Simulation summary

Cd8S6TeSe in Pm by vdW-DF3-opt1 -> formation enthalpy -0.63 eV atom⁻¹
La$_{2}$Rh$_{4}$NiPdB$_{2}$ in I4/mmm by MACE-MPA-0 (machine-learned potential) -> atomic volume 15.6 Å^3/atom
MgLiVO$_{4}$ in Cmcm, under 5 GPa pressure by DFT-r2SCAN (remark: without LO-TO splitting) -> highest Γ-point phonon frequency 937 1/cm
tungsten titanium molybdenum telluride (WTiMo2Te8) in Pmm2, No. 25 by HSE03+SOC (remark: doubtful: the cell's symmetry or starting geometry may have kept it from a lower structure) -> density of states within about 0.4 eV of the Fermi energy 0.351 states/eV per atom
Sc2CuAl3 in R-3m by DFT-PBEsol -> B$_{0}$ 99 GPa
Gd$_{3}$RbNa$_{2}$S$_{6}$ in C2/m by DFT-HSE06 -> formation enthalpy -1.98 eV atom⁻¹
VTiGe$_{4}$ in C2/m by PET-OMAD-S (machine-learned potential) -> formation enthalpy -0.29 eV atom⁻¹
SrAlGa$_{4}$ in P6/mmm, constrained to the SrMgGa$_{4}$ lattice by AM05 -> density of states within about 0.2 eV of the Fermi energy 0.339 states/eV per atom
Ba$_{2}$LaNbO$_{6}$ in C2/m, [010] axis strained uniaxially by -1% by DD-RSH-CAM+SOC -> calculated minimum direct band gap 5.869 eV
Ga3Al2AsSb4 in Imm2, +1.5% uniaxial strain along [010] by r²SCAN-L -> atomic volume 28.1 Å^3/atom
CsAgCdSe$_{2}$ in Cmme by DFT-PBEsol -> orientationally averaged electronic relative permittivity ε$_{r}$,∞ 5.790, orientationally averaged refractive index in the long-wavelength limit 2.406
Ta$_{6}$Cu$_{3}$Ag in Amm2 by PET-OMAD-S (machine-learned potential) -> B$_{0}$ 176 GPa
InGa2AuAs4 in Pmm2 by DFT-r2SCAN -> atomic volume 24.4 Å^3/atom
KInSe$_{2}$ in I-4m2 by AK13 -> CBM effective mass 0.39 m_e
YNi2Al in P63/mmc, on the lattice of ScNi2Al by DFT-r2SCAN -> electrical resistivity at 300 K 15.6 micro-ohm cm
MoNiSi in Imma by DFT-PBEsol -> formation enthalpy -0.55 eV atom⁻¹